Simulation summary

We ran ωB97M-V//r2SCAN+rVV10 on tricarbonyl(1,3-cyclohexadiene)ruthenium adsorbed on a full inhibitor layer of (dimethylamino)trimethylsilane (bound by SiMe3(NMe2) + H* → SiC3H9* + C2H7N; 2.8 per nm²), less one molecule per cell, on amorphous SiO2 with 4.1 OH per nm² (1.45 nm² cell) (remark: not checked against measurements; one patch of a glass that a learned potential made; the slab has a lower form) and found that its molecular adsorption energy (negative if bound) is -0.76 eV.

When interstitial hydrogen near the interface between Si4O5N2 and Si(001) (bonded to 1 N (charge +1) or 1 Si (charge -1), 0.9 Å into Si from interface 2) is calculated with HSE06 (remark: one site in one model; its depth differs with its charge; this method missed its lab check), the (+1/-1) charge transition level above the Si VBM is 1.00 eV, the thermodynamic transition level (+1/-1), energy below the conduction band minimum of Si is 0.12 eV, the Fermi level above the amorphous Si4O5N2 VBM at which charge states +1 and -1 have equal formation energy is 3.21 eV and the trap level (+1/-1) below EC of a-Si4O5N2 is 2.79 eV.

When solid Ga2(OtBu)6 (molecular crystal, space group P-1, 1 formula unit per primitive cell, hypothetical packing copied from the In analogue, an ordered model of a disordered crystal) is calculated with rev-vdW-DF2, the mass density is 1.292 g/cc and the lowest optical phonon frequency at Γ is 39 cm⁻¹.

When the surface step CCHCH2CCCH2CH2CO* + O* → CCHCHCCCH2CH2CO* + OH* on the (211) face of iridium is calculated with RPBE//rev-vdW-DF2 (remark: not checked against measurements), the reaction energy relative to isolated adsorbed species, without coadsorbate interactions is -0.35 eV.